With BLYP, we obtain for Co6Al5CdSi3 in C2/m (dopants on nearby sites) an electronic DOS in a window of about ±0.4 eV centered on the Fermi energy of 0.618 states/eV per atom. Calculations on the (010) surface of AgInHfS3 in Cmcm (15.0 Å film) with rMS-RPBEl yield an ionization energy of 4.80 eV. Calculations on BaAg2BSe4(100) in I-42m (6.8 Å thick film) with r²SCAN yield a theoretical electronic band gap of 0.00 eV. Calculations on AgAl7 in R-3m with EAM (force field) yield an elastic stiffness coefficient c44 of 25.28 GPa, a Hill-averaged Poisson ratio of 0.354, a vL (polycrystal) of 5.695 km s⁻¹, a polycrystalline shear wave velocity of 2.708 km s⁻¹ and a θD^el of 355.4 K. With HSE, we obtain for a neutral Sb vacancy in Sn3Sb4 in P-43m (28-atom cell) a theoretical HOMO-LUMO gap of 0.000 eV. Calculations on substitutional mercury on the thallium site (Hg(Tl)) in RbTlI2 in R3m (1 out of 7) with r2SCAN+rVV10 yield a ΔE_sub of 1.74 eV. Calculations on Fr2MoOCl5 in I4mm with GGA-PBEsol yield a largest single-site spin moment (m_max) of 0.442 μB. Calculations on Ta3Mo(101) in P4/nmm (9.4 Å thick film) with HSE yield a theoretical electronic band gap of 0.00 eV. Calculations on a (100) film of Ta4W (approx. thickness: 7 Å, orientation: {210} (parent cubic basis)) with rMS-RPBEl yield a theoretical electronic band gap of 0.00 eV. Calculations on a neutral radium-on-hafnium antisite defect (Ra(Hf)) in RaHfO3 in Pm-3m (35-atom supercell) with r²SCAN yield an average displacement of first-nearest-neighbor atoms away from the defect site of 0.245 Å and a max. displacement of host atoms of 0.260 Å. Calculations on IrCo4Pt in C2 with PBEsol+DMFT yield a max. long-lived d moment (PM state) of 0.866 μB, an instantaneous d-shell moment (maximum over sites) of 1.663 μB and a quasiparticle mass enhancement factor m*/mb of 2.024. With HSE, we obtain for Li2AgAsS4(100) in I-42m (13.9 Å thick film) a mean distance to the closest neighbouring atom of 2.252 Å, an extent of the slab's atomic coordinates along the surface normal of 13.99 Å and a closest atom–atom distance of 2.122 Å. Calculations on the (100) surface of BaZnTiSe4 in P4/nbm (12.2 Å film) with HISS yield an electron affinity of 3.68 eV. With GGA-PBEsol, we obtain for Al substituting for Sn (9-fold site) in Ca2NiSn2 in C2/m (1 in 12) an electronic DOS in a window of about ±0.4 eV centered on the Fermi energy of 0.574 states/eV per atom. Calculations on PuZnGa in Imma with PET-OMat-S (machine-learned potential) yield a shear modulus (VRH average) of 27.75 GPa, a Young's modulus (Voigt–Reuss–Hill average) of 73.32 GPa, a maximum zone-centre vibrational frequency of the computational cell of 222.5 cm-1, an excess enthalpy over a mechanical mixture of Fd-3m PuZn2 and Fd-3m PuGa2 of -33.13 meV atom⁻¹, a Hill-averaged Poisson ratio of 0.321 and a vL (polycrystal) of 3.108 km s⁻¹. With rigid-ion Morse (force field), we obtain for Ba4SrCaO6 in C2/m a θD^el of 306.2 K.